a-Ga-Zn-O (cation ratio Ga:Zn = 5:1), O atom (bonded to 3 Ga at 1.86 to 1.96 Å) (the 3rd highest in coupling of 3 such), pristine structure from quench run 8
functional: r²SCAN
remark: such values missed their lab check; a learned potential made the glass
¹⁷O NMR quadrupolar coupling parameter C_Q: 3.55 MHz
quadrupolar asymmetry parameter ηQ: 0.62

amorphous mixed oxide of indium, gallium and zinc in the atomic proportions 3:2:1, In atom (bonded to 5 O; to 6 O without the defect; 2.61 Å from the defect) at an O vacancy holding one H (charge -1; as H on metal; the missing O was bonded to 2 In, 1 Ga and 1 Zn; nearest metals Zn at 1.8 Å, Ga at 2.0 Å, In at 2.2 Å, In at 2.6 Å and In at 3.3 Å)
functional: r²SCAN
remark: such values missed their lab check, which had only other elements; a learned potential made the glass; it may ionize in a larger cell; metals trap two of the electrons, and in HSE06 such forms are almost never as stable as charge +1; includes a lasting rearrangement of the glass
¹¹⁵In nuclear quadrupole coupling constant (C_Q): 253 MHz
quadrupolar asymmetry parameter ηQ: 0.84

amorphous In-Zn oxide (In:Zn = 1:5), O atom (bonded to 1 In and 2 Zn; 3.22 Å from the defect) at an O vacancy (charge 0; the missing O was bonded to 1 In and 3 Zn; nearest metals Zn at 1.3 Å, Zn at 1.5 Å, Zn at 2.1 Å, In at 2.6 Å and In at 3.4 Å)
functional: r²SCAN
remark: such values missed their lab check; a learned potential made the glass; includes a lasting rearrangement of the glass; the sign means little, as η is near 1
¹⁷O NMR quadrupolar coupling parameter C_Q: -3.00 MHz
quadrupolar asymmetry parameter ηQ: 0.97

ZrSSe stacked AbC AcB on a ZrSe2 layer, its S side down and Se side up (S-Zr-Se), atomic planes listed from the bottom, A/B/C for anions, layers strained to share one in-plane unit cell
functional: LDA
remark: not checked against measurements; rough, as the gap is nearly or fully closed
valence band maximum with respect to the top-surface vacuum level: -5.611 eV
conduction band minimum relative to the top vacuum level: -5.477 eV

HfC [Fm-3m], Os migration by the vacancy mechanism, on Hf's site, paired with a vacancy of Hf
functional: optB86b-vdW on r2SCAN geometries
remark: the same calculation in r2SCAN missed its lab check; a lower path may be missing
activation energy of diffusion at a fixed vacancy concentration: 3.82 eV

monoclinic zirconia [No. 14], Cl(O)-F(i) complex, charge -1, spin 1/2, on the O site with 3 Zr at a mean 2.09 Å, about C1 symmetry, nucleus: Zr with 7 O at 2.04 to 2.35 Å and 1 Cl at 3.26 Å, 4.01 Å from the atom with the most spin
functional: HSE06
remark: not checked against measurements; the sign means little, as η is near 1
e²qQ/h (⁹¹Zr): 28.4 MHz
electric field gradient asymmetry parameter: 0.97

amorphous mixed oxide of indium, gallium and zinc in the atomic proportions 2:1:2, In atom (bonded to 6 O; to 5 O without the defect; 2.81 Å from the defect) at an O vacancy holding two H (charge +2; as one H on metal and a hydroxyl; the missing O was bonded to 2 In and 1 Zn; nearest metals In at 1.8 Å, Zn at 2.5 Å, Zn at 2.7 Å, In at 2.8 Å and Zn at 3.2 Å)
functional: r²SCAN
remark: not checked against measurements; a learned potential made the glass; the structure isn't a minimum in HSE06; includes a lasting rearrangement of the glass; without the cell's charged background, about 0.2 eV higher per unit of positive charge; with the core hole its sign may differ
initial-state ΔBE(In 1s) vs. the In mean in the defect-free film: 0.32 eV
initial-state chemical shift of the In 1s XPS binding energy from the same atom's defect-free value: 0.01 eV

H-covered GaN(0001), reaction N2H4(g) + H* → N2H3* + H2(g) (exchange with a surface group; the molecule's H atom bonds to the surface group's H atom, and the rest of the molecule stays on the surface) at a surface Ga atom, H on three top atoms in four, 1.05 nm² cell
functional: r2SCAN+rVV10
remark: not checked against measurements
activation barrier relative to an intermediate: 1.79 eV
ΔETS with reactants at infinite separation as reference: -0.57 eV
reverse activation barrier with an intermediate as starting state: 1.21 eV

gaseous Al(MeCp)Me, name: methyl(methylcyclopentadienyl)aluminium
functional: G0W0@ωB97X-D3(BJ)//ωB97X-D3(BJ)
remark: not checked against measurements
binding energy of occupied level 7, counted from the highest, with levels of like energy grouped: 12.7 eV
binding energy of occupied level 8, counted from the highest, with levels of like energy grouped: 13.0 eV
binding energy of occupied level 9, counted from the highest, with levels of like energy grouped: 13.4 eV
binding energy of occupied level 10, counted from the highest, with levels of like energy grouped: 13.7 eV
binding energy of occupied level 11, counted from the highest, with levels of like energy grouped: 14.0 eV
binding energy of occupied level 12, counted from the highest, with levels of like energy grouped: 14.8 eV

wurtzite-structure CdSe (P6₃mc) with an Al concentration of 1.1×10²¹ cm⁻³, i.e. 6.25% of the Cd replaced, periodic dopant array, charge state q = 0, cell fixed to the undoped r2SCAN+rVV10 lattice, no SOC
functional: LAK on r2SCAN geometries
remark: the same calculation in HSE06 missed its lab check
theoretical ΔEg on doping (host-like band edges): -0.088 eV

WH2Cl4···AlH2Cl product complex formed by gas-phase ligand exchange between WHCl5 and AlH3, total electron spin 0
functional: ωB97X-D3(BJ)
entropy difference ΔS vs. free reactants (298 K, 1 bar): -155.4 J/(mol K)
length of the additional Cl-Al bond between the two reactants: 2.29 Å
Mayer bond order (MBO) of the additional Cl–Al bond linking the reactants: 0.63
internuclear distance R(H–H) of the extra bond between the two reacting species: 1.37 Å
Mayer bond order for the extra H-H bond linking the two reactants: 0.12
sum of Hirshfeld charges on the atoms of the first reactant: -0.01 e

diamond cubic Si [Fd-3m], As on Si's site next to Sb on Si's site, net spin 1 μB at charge +1 and 0 μB at charge 0
functional: r²SCAN
remark: it has rearranged away from the named sites; the pair isn't bound at some charges; one vibration describes it poorly; such values missed their lab check
mean number of phonons emitted (Huang–Rhys factor) on relaxing in charge state +1 from the charge 0 geometry: 49
effective vibrational quantum ħΩ at charge +1 along the generalized coordinate Q between charge states +1 and 0: 14 meV
effective vibrational quantum ħΩ at charge 0 along the generalized coordinate Q between charge states +1 and 0: 11 meV

GaN (P63mc) with Sb on 1.39% of the N sites (6.1×10²⁰ cm⁻³), periodic array of neutral dopants, at the undoped r2SCAN lattice, no spin-orbit coupling
functional: TASK on r2SCAN geometries
remark: not checked against measurements
theoretical mean energy of the in-gap dopant band (VBM = 0): 0.77 eV
theoretical offset from the valence band maximum to the bottom of the in-gap dopant band: 0.66 eV
theoretical upper edge of the dopant-induced band in the gap with respect to the valence-band maximum: 0.88 eV
occupancy of the in-gap impurity band: 100 %
Sb character of the in-gap impurity band: 36 %
percentage of the dopant-induced band in the gap residing on the atoms next to antimony: 16 %

O vacancy near the amorphous SiO2/β-Ga2O3(010) interface, site with 3 Ga nearest neighbours, 0.9 Å into β-Ga2O3 from interface 1
functional: HSE06
remark: one site in one model; this method missed its lab check
A_iso(69Ga) of the atom with the highest spin population, q = +1: 3085.0 MHz

bixbyite In2O3 [Ia-3], Hf on In's site next to a vacancy of O, on the In site with 6 O neighbours at a mean 2.19 Å, net spin 0 μB at charge +3 and 1 μB at charge +2
functional: HISS
remark: the pair isn't bound at some charges; such values missed their lab check
vertical photoionization energy for electron emission from charge state +2: 1.52 eV

monoclinic hafnium oxide, Y(Hf)-Li(i) complex, q = -1, S = 1/2, approximately C1 symmetry
functional: PBEsol on HSE06 geometries
remark: this charge is never the stable one
total hafnium spin population: 0.62 electrons
total lithium spin population: 0.01 electrons
total oxygen spin population: 0.37 electrons
total yttrium spin population: 0.00 electrons

Zr solute at the (11-24)[1-100] symmetrical tilt grain boundary in hcp Ru, energetically preferred site, 0.65 nm² of boundary area per solute atom
functional: r²SCAN
closest Zr-Ru separation at the solute atom: 2.81 Å
Bader charge on the Zr solute atom: 1.62 e
Voronoi atomic volume of segregated Zr: 16.7 Å3

β-Si3N4(0001) (NH2: 6.0 nm⁻², NH: 6.0 nm⁻²), band of the bend of NH bonded to Hf and Si (mixed with the motion of the slab's own bonds; one mode per cell) at the reacting site before the step N-Hf(NH2)(NMe2)2* + NH3 → N-Hf(NH2)2(NMe2)* + HNMe2 (earlier: Hf(NMe2)4 binds at N-H and loses NMe2 as HNMe2, then NH3 replaces the grafted group's NMe2 with NH2, releasing HNMe2), 1.5 nm² surface cell
functional: rev-vdW-DF2
remark: not checked against measurements
integrated IR absorption intensity per cell, polarised along the surface normal: 130 km/mol

clean TiN(100) slab, C atom (in C11H10Co2O5; bonded to 2 C and 2 Co) of the adsorbed product of the step CCTBA → CO* + C11H10Co2O5* (CCTBA dissociates at its Co-C bond), 0.86 nm⁻² coverage
functional: r2SCAN+rVV10
remark: the product may have lower forms
d_min(C–C): 1.31 Å
maximum C–C bond length: 1.50 Å
shortest C-Co bond distance: 1.94 Å
maximum bond distance r_max(C–Co): 2.19 Å
Δz above the uppermost heavy atom of the adsorbate-free surface: 4.3 Å

initially clean rutile SnO2(110) with 4.7 O atoms per nm² each replaced by 2 F atoms, reaction O(surface) + 2 HF(g) → 2 F(surface) + H2O(g), 1.29 nm² supercell
functional: HSE06//r2SCAN+rVV10
remark: not checked against measurements; sensitive to the slab's thickness
average ΔE of reaction over the coverage range from zero to the present coverage: -1.54 eV
mean reaction energy between 3.1 nm⁻² and this coverage: -1.15 eV

scission of the Si-N bond of Si(NHSiH3)2(NH2)-NH2 (a Si3N4 model cluster) by H2PO4⁻ in aqueous solution, 3 additional explicit H₂O, etchant at 1 mol L⁻¹, associative reaction path
functional: r2SCAN-D4/SMD//B3LYP-D4
remark: this method missed its lab check
G_rel of the 3rd TS (Si-N bond-breaking step, T = 25 °C, zero at isolated reactants): -9.7 kJ/mol
Gibbs free energy of the product complex relative to the separated reactants at 25 °C: -61.5 kJ/mol

interstitial H in loosely packed, low-density amorphous InGaZnO4 (5.24 g/cm³), model 6 (168 atoms/cell)
functional: r2SCAN + transition-state theory
remark: a learned potential made the glass; the activation energy is too high, to judge by measurements
common logarithm of the defect's diffusion coefficient in cm² s⁻¹, charge state +1, 100 °C: -20.9

Cu (copper) [No. 225], substitutional Al-W pair (both on Cu sites), 108-site supercell, pair separation 3.55 Å, lattice-site separation 3.57 Å, 4 common host neighbors
functional: r²SCAN
d_min(W-Cu): 2.57 Å
off-center displacement of W: 0.01 Å

ZrC (zirconium carbide) [No. 225], Au(C), Δμi ≤ 0 and vacancy E_f ≥ 0 as the only bounds on the rich limits, no limits from other compounds
functional: RPBE on r2SCAN geometries
remark: not checked against measurements
defect formation energy of dissolved Au, Zr-rich chemical potentials, bulk Au reference: 2.75 eV
defect formation energy of dissolved Au, C-rich chemical potentials, bulk Au reference: 3.63 eV

a-Ga-Zn-O (cation ratio Ga:Zn = 2:1), O atom (neighbours Ga at 1.89 Å (which has 4 O), Ga at 1.90 Å (4 O), Ga at 2.00 Å (5 O)), non-defective cell, melt-quench realization 7, spectrum broadened by 1 eV, photon energies calibrated using the experimental ZnO peak
functional: r2SCAN with half a core hole
remark: not checked against measurements; a learned potential made the glass
cross section at the 1st of 3 maxima in the O K-edge NEXAFS spectrum: 1.04 Mb
O K-edge absorption cross section at the 2nd of 3 peaks: 1.56 Mb
peak absorption cross section σ_peak at the oxygen K edge (3rd peak out of 3): 0.92 Mb

Ca at the Cu(111)/Ru(0001) coincidence interface, solute coverage 1 atom per 0.72 nm², 13:12 coincidence cell, 16.1° rotation, Ru strained -2.7% and -2.7%
functional: r²SCAN
remark: this method missed its lab check; an idealized interface, with no sites tried inside the Ru; the conductor would break within itself first
Rice-Wang change in work of separation per solute atom, solute on the Ru fracture surface (negative if embrittling): -2.41 eV
change in work of separation per unit area (solute on the Ru fracture surface): -0.54 J m-2

α-quartz SiO2 [P3221], S on O's site next to S on O's site, in its lowest form at each charge
functional: HSE06
remark: not checked against measurements
lowest principal value of the force dipole tensor at defect charge q = 0 (positive when it dilates the crystal): 4.2 eV
second-largest principal component of the elastic dipole tensor for charge state 0 (positive if the defect expands the lattice): 6.7 eV
P1 in the 0 charge state (elastic dipole principal values ordered P1 ≥ P2 ≥ P3, positive for dilatation of the crystal): 12.3 eV

interstitially incorporated C close to where the SiO2 film meets the 4H-SiC(11-20) substrate, in SiO2 (amorphous), d = 2.5 Å from interface 2, bonded neighbours 2 O + 1 Si and 2 O + 1 Si in charge states +2 and -2, respectively
functional: HSE06
remark: one site in one model; its rebonding leaves an atom further out short of a bond
integrated spin density in charge state -2: 0.00 μ_B
nearest-neighbor distance of the C atom, to O, charge state -2: 1.198 Å
IAO partial charge on C (charge state -2): 0.29 e

wurtzite Al0.67Sc0.33N co-doped with Ca (8.33% of cation sites) and Ti (8.33% of cation sites), zero stress, single Al24Sc16Ti4Ca4N48 SQS, monodomain state
functional: PBEsol
remark: the same calculation in r2SCAN+rVV10 missed its lab check; uncertain, as one strain is very soft; functionals disagree widely
33 component of the piezoelectric strain tensor d: 77.9 pm/V

Ir(CH2CHCH2)(CO)3* → Ir(CO)3* + CH2CHCH2* on NH/Ir(111) (NH precoverage = 5.6 nm⁻²), supercell area of 1.61 nm²
functional: r2SCAN+rVV10//rev-vdW-DF2
remark: the same calculation in rev-vdW-DF2 missed its lab check on clean surfaces' barriers; the layer has a lower arrangement that the search missed; the barrier may be far too high, as the path may not begin at the reactant's lowest pose; the layer rearranges into a higher form than its reference, and a lower one may exist; the search may have missed a lower arrangement of the layer; the barrier may be far too high, as the top wasn't joined to the reactant; no saddle, as the path falls straight to the products
highest energy on the proposed pathway, relative to the vapour-phase reactant: -2.52 eV

thermal ALD of CuAl2 on Al/Cu-terminated θ-CuAl2(101) from Cu(hfac)(vtms), then AlH3(N(CH3)3), doses: 10 Pa for 2 s then 100 Pa for 10 s, with 5 s purges, hfac: hexafluoroacetylacetonate, vtms: vinyltrimethylsilane, SiC5H12
functional: a mean-field microkinetic model on rev-vdW-DF2 (worse than guessing on published processes)
remark: this model missed its lab check; the precursor already loosens a ligand as it lands; the model has no sink for the precursor's carbon, so any that stays limits growth; some by-products' volatility is assumed; saturation is unsure, as dense layers rebuild the surface; the cycles deposit an excess of the co-reactant's metal, off the film's composition, with solid Al2O3 favoured; the co-reactant alone keeps depositing its own metal
net growth per cycle (GPC) of Al at 400 °C: 9.9e+06 atoms/nm²
net growth per cycle (GPC) of Cu at 400 °C: 0.17 atoms/nm²

H-decorated O vacancy near the interface of amorphous La2O3 on amorphous HfO2, distance from interface 1 into the amorphous HfO2: 0.5 Å
functional: HISS
remark: one site in one model; the glass itself may hold the carrier; the same calculation in HSE06 missed its lab check
defect level (+1/-1) above EV of a-La2O3: 4.84 eV